DFT results

| formula | space group | method | result |
|---|---|---|---|
| BaFeB | P4/nmm | r2SCAN+rVV10 | shear modulus 17.9 GPa; Young's modulus 46.3 GPa; Poisson ratio 0.30; density 5.11 g/cm³; hydrostatic bulk modulus 36.9 GPa; universal anisotropy index 18 |
| AuBa₂In₇ | P-4m2, #115 | r2SCAN | resistivity times mean free path along worst axis 43.4 ×10⁻¹⁶ Ω m² |
| Ag₂Au₂Zn₃ | C2/m, #12 | r2SCAN | nearest neighbours (Au–Zn) 2.67 Å; nearest neighbours (Ag–Zn) 2.75 Å |
| Fr₃Sb | P6₃/mmc, #194 | r2SCAN+rVV10 | mean Bader basin volume (Fr) 50.8 Å³; mean Bader basin volume (Sb) 70.2 Å³ |
| GdRbS₂ | R-3m, #166 | r2SCAN+rVV10 | band centre from the valence band top (filled shells, S 3p) -1.33 eV |
| Pt₃Zn | I4/mmm, #139 | r2SCAN | plasma frequency 3.74 eV; rms Fermi velocity 3.32 ×10⁵ m/s; resistivity times mean free path 13.0 ×10⁻¹⁶ Ω m²; lowest plasma frequency 2.32 eV; highest plasma frequency 4.27 eV; resistivity times mean free path along best axis 9.77 ×10⁻¹⁶ Ω m² |
| Ag₇F₃₁Te₆ | P1, #1 | r2SCAN | computed band gap 3.6 eV |
| BrF₂KSn | P2₁/m, #11 | r2SCAN+rVV10 | nearest neighbours (Sn–F) 2.05 Å; nearest neighbours (K–F) 2.57 Å; nearest neighbours (Sn–Br) 3.19 Å |
| Cl₅Cs₂Mn | I4mm, #107 | r2SCAN+U+rVV10 shifted to the HSE06 gap | refractive index at long wavelengths 1.76; electronic permittivity 3.11; refractive index at 589 nm 1.95; birefringence at long wavelengths 0.145; birefringence at 589 nm 0.238; onset of direct absorption at 1 per μm 2.30 eV |
| Zr4InN | P2/m | r2SCAN | mean Bader basin volume (Zr) 19.4 Å³; mean Bader basin volume (In) 27.5 Å³; mean Bader basin volume (N) 12.4 Å³ |
| CuKS₃Zr | Cmcm, #63 | r2SCAN | bulk modulus 44 GPa |
| NiNpRbSe₃ | P2₁/m, #11 | r2SCAN+rVV10 | states at the Fermi level 0.27 per eV per atom |